Within HSE06 + SOC, mobile holes (h⁺) in MgP2 (Cmce) is found to have a max. power factor/τ (T = 600 K) of 18 ×10¹⁰ W/(m K² s) and a max. power factor/τ (T = 900 K) of 39 ×10¹⁰ W/(m K² s).
SnCdAsP (R3m) was studied in r2SCAN+rVV10, where its root mean square atomic displacement (P, ∥ c, 298 K) equals 0.122 Å and its √⟨u_⊥c²⟩ of P at 298 K equals 0.128 Å.
Within r2SCAN + SOC, Fe5Ca2B4 (Fmmm) is found to have a magnetic anisotropy constant K of 0.43 MJ/m³, a magneto-crystalline anisotropy energy E_MCA of 0.071 meV per magnetic atom, a magnetic anisotropy field HK of 3.0 T, a κ (magnetic hardness) of 2.04 and a theoretical limit of the magnetic energy product (BH)_max of 26 kJ/m³.
Within r2SCAN+U, Ir3CoBa2O12 (C2/m) is found to have an elastic tensor component C55 of 77.2 GPa, an elastic tensor component C15 of -12.5 GPa, an elastic tensor component C25 of -1.9 GPa and an elastic tensor component C35 of -1.5 GPa.
V3O7 (P21) was studied in r2SCAN+U shifted to the HSE06 gap, where its refractive index at 589 nm for light polarized almost perpendicular to the bc plane equals 3.09 and its index of refraction at 589 nm for light polarized 3° from the c-axis equals 3.37.
Mobile holes (h⁺) in MgC2 (P42/mnm) was studied in HSE06 + SOC, where its max. power factor/τ (T = 300 K) equals 41 ×10¹⁰ W/(m K² s), its max. power factor/τ (T = 600 K) equals 81 ×10¹⁰ W/(m K² s) and its max. power factor/τ (T = 900 K) equals 100 ×10¹⁰ W/(m K² s).
Al2Pd9Fe (P4/mmm) was studied in r2SCAN + SOC, where its magnetic anisotropy constant K equals -0.070 MJ/m³ and its magneto-crystalline anisotropy energy E_MCA equals -0.076 meV per magnetic atom.
Within HSE06 + SOC, the AlxGa1−xN (x = 0.875)/InxGa1−xN (x = 0.1875) heterojunction on a (0001) GaN substrate (remark: this method failed a lab check: barrier for holes) is found to have a valence band offset (first layer relative to the second layer) of -0.648 eV.
Within r2SCAN+U+rVV10, Cs2Hg2NiBr8 (C2/m) is found to have a 4p orbital population per Br atom (occupied states) of 5.6 and a bromine 4p band centre (filled states only, valence band top at zero) of -1.72 eV.
Within r2SCAN+rVV10 with HSE06 band edges, Fm-3m PbS(100)/Fm-3m NaI(100) (remark: this method missed its lab check) is found to have a conduction band offset (film relative to the substrate) of -2.14 eV.
calcite CaCO3 (R-3c) (calculated at 300 K) was studied in r²SCAN, where its κph equals 3.8 W/(m·K), its isotopically pure lattice thermal conductivity equals 3.8 W/(m·K), its phonon thermal conductivity κph in grains of size 100 nm equals 3.3 W/(m·K), its lattice thermal diffusivity equals 1.8 mm²/s and its anharmonic linewidth/frequency (heat-capacity-weighted, %) equals 3.0. When CaCO3 (R-3c) is measured, the thermal conductivity is 3.6 W/(m K) (calcite, average value).
Mn on the Sb site (Mn_Sb) in Sb2S3 (C2/m) (4i site at (0.13, 0, 0.49), under the growth conditions most favorable for the defect) was studied in r2SCAN+rVV10 with HSE06 band edges (remark: further charges may be stable), where its E_form at the VBM (q = +4) equals 1.25 eV, its E_form at the VBM (q = +1) equals 0.67 eV and its E_form at the VBM (q = 0) equals 0.90 eV.
Within r2SCAN+rVV10, AgInAlSe4 (I-4) (remark: elastically unstable) is found to have an elastic tensor component C16 of 2.2 GPa.
Co3B (Cmcm) was studied in r2SCAN + SOC, where its orbital magnetic moment of boron with spins along the b axis equals -0.002 μ_B and its B orbital moment for magnetization along the a axis equals -0.001 μ_B.
Ba6SeS4 (Cmcm) was studied in r2SCAN+rVV10, where its E_form equals -2.15 eV per atom.
Au-197 Mossbauer data on AuK3O3 (P21/c) was studied in r²SCAN, where its nuclear quadrupole splitting of Au equals 2.39 mm/s, its gold electric field gradient (Vzz) equals 22.1 ×10²¹ V/m² and its EFG asymmetry parameter η at the Au site equals 0.36.
Within HSE, Mn5CaO7 (P21/m) is found to have a calculated Eg (direct) of 1.91 eV.
Au-197 Mossbauer data on Au2RbCs4H (C2/m) was studied in r²SCAN, where its nuclear quadrupole splitting of Au equals -0.54 mm/s, its gold electric field gradient (Vzz) equals -5.08 ×10²¹ V/m² and its EFG asymmetry parameter η at the Au site equals 0.11.
I41md NbP(001) on R3m InSe(0001) was studied in r2SCAN+rVV10 (remark: this method failed a lab check: work of separation), where its work of separation equals 0.34 J m-2.
Within r2SCAN + SOC, AlMnFe2 (P4/mmm) is found to have an orbital contribution to the Fe magnetic moment with spins oriented along the c axis of 0.047 μ_B, an orbital contribution to the Mn magnetic moment with spins oriented along the c axis of 0.014 μ_B, a Fe orbital moment for magnetization along the a axis of 0.049 μ_B and a Mn orbital moment for magnetization along the a axis of 0.017 μ_B.
Be2K3F8 (R-3m) was studied in r²SCAN, where its spin-wave stiffness equals 188 meV Å² and its exchange stiffness equals 0.42 pJ/m.
The 197Au Mössbauer spectrum of Mg10AuBi4 (I4/m) was studied in r2SCAN+rVV10, where its nuclear quadrupole splitting of Au equals 0.07 mm/s, its gold electric field gradient (Vzz) equals 0.64 ×10²¹ V/m² and its EFG asymmetry parameter η at the Au site equals 0.00.
Within r²SCAN, Zn2AuCu2 (C2/m) is found to have a gold electric field gradient (Vzz) of -12.2 ×10²¹ V/m² and an EFG asymmetry parameter η at the Au site of 0.21.
Within r²SCAN, the ErGa3/AlGaN2(000-1) interface is found to have a specific interface energy γi of 1.03 J m-2.
Within r2SCAN + SOC, mobile holes (h⁺) in ordered W0.75Mo0.25SeS (P-6m2) (remark: The undoped crystal's own electrons and holes change the coefficient by 10 μV/K or more up to 10¹⁹ per cm³ at 900 K, and the second set's often at heavier doping and lower temperature too. Those values hang on the gap, and on giving electrons and holes the same relaxation time. r2SCAN usually makes a gap too narrow. HSE06 gives these bands a gap of 0.95 eV) is found to have a maximum S²σ/τ at 600 K for abs(S) ≥ 100 μV/K of 8.5 ×10¹⁰ W/(m K² s) and a maximum S²σ/τ at 900 K for abs(S) ≥ 100 μV/K of 21 ×10¹⁰ W/(m K² s).
CrBr2 (C2/m) was studied in r2SCAN + SOC, where its Br orbital magnetic moment (spin quantization axis along [1 0.13 −0.87]) equals 0.002 μ_B, its Cr orbital magnetic moment (spin quantization axis along [−0.41 1 −0.54]) equals 0.005 μ_B and its Br orbital magnetic moment (spin quantization axis along [−0.41 1 −0.54]) equals 0.000 μ_B.
P-4m2 AlGaAs2(100) [zincblende (110)]/Fdd2 Au2O3(110) was studied in r2SCAN+rVV10, where its work of separation equals 3.20 J m-2 and its interface dipole equals -1.51 eV.
The 197Au Mössbauer spectrum of BaAu4Sb4 (P42/n) was studied in r2SCAN+rVV10, where its nuclear quadrupole splitting of Au equals 3.00 mm/s, its gold electric field gradient (Vzz) equals 25.1 ×10²¹ V/m² and its EFG asymmetry parameter η at the Au site equals 0.91.
N-type carriers in V2Sr4O9 (P-3c1) was studied in r2SCAN + SOC (remark: The electrons are so heavy that they may hop rather than move in bands, which the calculation assumes), where its max. power factor/τ (T = 300 K) equals 6.3 ×10¹⁰ W/(m K² s), its max. power factor/τ (T = 600 K) equals 6.3 ×10¹⁰ W/(m K² s) and its max. power factor/τ (T = 900 K) equals 6.3 ×10¹⁰ W/(m K² s).
Within r2SCAN+U shifted to the HSE06 gap, Cr2CuBa2F14 (C2/c) is found to have an ideal solar cell efficiency for a 0.5 μm thick absorber with direct absorption only of 11.1 %.
Within r2SCAN + SOC, CaMg2Co9 (R-3m) is found to have an orbital contribution to the Ca magnetic moment with spins oriented along the c axis of -0.007 μ_B.
Within r2SCAN + SOC, Co2N (Pbcn) is found to have a magnetic anisotropy constant K of 0.54 MJ/m³ and a magneto-crystalline anisotropy energy E_MCA of 0.046 meV per magnetic atom.